Simulation summary

[HSE06] CsPO3 [Pca21, no. 29]: computed electronic band gap = 6.81 eV
[r2SCAN] NaOCN [Pmn21, no. 31]: computed electronic band gap = 5.37 eV